triclinic hafnium tantalum tungsten oxide (HfTa2WO8) [#2] by optB88-vdW (remark: doubtful: the cell and its end members may not have kept one structure) -> energy of mixing from HfW3O8 and HfTa3O8 in the C2/m structure 13.04 meV/atom